DFT results

Within r²SCAN with HSE06 band edges, an Al dopant on a Zn site (Al_Zn) in InZn2CuSe4 (I-42m, No. 121) (in the growth that favours it most) is found to have a formation energy at the VBM for charge state +1 of -0.62 eV and a formation energy at the VBM for charge state 0 of 0.80 eV.

A Bi-site vacancy (V_Bi) in Al4Bi2O9 (Pbam, No. 55) (in the growth that favours it most) was studied in r²SCAN with HSE06 band edges, where its formation energy at the VBM for charge state +3 equals 4.63 eV, its formation energy at the VBM for charge state +1 equals 4.33 eV, its formation energy at the VBM for charge state 0 equals 5.63 eV, its formation energy at the VBM for charge state -1 equals 6.87 eV, its formation energy at the VBM for charge state -2 equals 7.36 eV and its formation energy at the VBM for charge state -3 equals 9.51 eV.

Within r²SCAN with HSE06 band edges, La vacancy in La3GaO6 (Cmc21) (site 8b at 0.19 0.39 0.04, in the growth that favours it most) is found to have a formation energy at the VBM for charge state +3 of 2.94 eV, a formation energy at the VBM for charge state +2 of 3.17 eV, a formation energy at the VBM for charge state +1 of 3.92 eV, a formation energy at the VBM for charge state 0 of 4.99 eV, a formation energy at the VBM for charge state -1 of 6.56 eV and a formation energy at the VBM for charge state -2 of 8.59 eV.

Within r²SCAN with HSE06 band edges, an Al dopant on a Sn site (Al_Sn) in calcium metastannate (R-3, No. 148) (in the growth that favours it most) is found to have a formation energy at the VBM for charge state +2 of 1.12 eV.